Q: What does r2SCAN+U give for Mn₁₅GeO₄F₂₄ [Cm]?
A: The ΔHf is -2.71 eV/atom.

Task: estimate the r2SCAN+rVV10 result for Hg₇Cd₈PtSe₈S₈ [P1] (no spin).
Answer: ΔHf -0.44 eV/atom

Q: What does DFT-r2SCAN give for Sc4BiSe2 [Cmcm]?
A: The ΔHf is -1.28 eV/atom.

Task: estimate the r2SCAN+rVV10 result for SrBe(PO₄)F [P2₁/c].
Answer: ΔHf -3.22 eV/atom

Task: estimate the r2SCAN+D4 result for YInSe₃ [R3m].
Answer: ΔHf -1.42 eV/atom

Task: estimate the DFT-r2SCAN result for CdZn4Se4S [Imm2].
Answer: ΔHf -0.85 eV/atom

Q: What does r2SCAN+rVV10 give for ZrSI [Pmmn]?
A: The ΔHf is -1.54 eV/atom.

Task: estimate the r2SCAN+rVV10 result for Ca2Bi2Se5 [Pnma].
Answer: ΔHf -1.21 eV/atom

Task: estimate the r2SCAN+rVV10 result for K₃Au₃Sb₂ [R3̄m].
Answer: ΔHf -0.51 eV/atom

Q: What does r2SCAN+rVV10 give for SrPdIn₄ [Cmcm]?
A: The ΔHf is -0.56 eV/atom.

Q: What does r2SCAN+rVV10 give for Cu2HgSiS4 [Pmn21]?
A: The ΔHf is -0.50 eV/atom.

Q: What does HSEsol give for In2TeS2 [I41md]?
A: The ΔHf is -0.58 eV/atom.

Q: What does r2SCAN+rVV10 give for LiSnTe₂ [C2/c]?
A: The ΔHf is -0.57 eV/atom.

Task: estimate the vdW-DF3-opt2 result for ZrSiTe₄ [Cmc2₁].
Answer: ΔHf -0.49 eV/atom

Task: estimate the DFT (LDA) result for Bi₈HgGe₇Se₂₀ [P3m1].
Answer: ΔHf -0.29 eV/atom

Q: What does r2SCAN+U give for Sc₂In₄O₉ [P3̄c1]?
A: The ΔHf is -2.57 eV/atom.

Q: What does DFT-r2SCAN give for Ag₆Au₃Cd₂ [P1̄]?
A: The ΔHf is -0.10 eV/atom.

Task: estimate the DFT-r2SCAN result for Mg₁₆Cr₇N₂₄Se [Pm].
Answer: ΔHf -0.78 eV/atom

Q: What does DFT-r2SCAN give for LaAu₄ [I4/mmm]?
A: The ΔHf is -0.64 eV/atom.

Task: estimate the DFT-r2SCAN result for Rh2Ge [Fm-3m].
Answer: ΔHf -0.41 eV/atom

Task: estimate the r2SCAN+rVV10 result for (SF₆)₇(TeF₆) [Im3̄m].
Answer: ΔHf -1.97 eV/atom

Task: estimate the DFT-r2SCAN result for Hf₁₅ReO₃₂ [P1].
Answer: ΔHf -3.62 eV/atom

Task: estimate the r2SCAN+rVV10 result for RbClF [P4/mmm].
Answer: ΔHf -1.99 eV/atom

Q: What does DFT-r2SCAN give for LaCuSe₂ [P2₁/c]?
A: The ΔHf is -1.55 eV/atom.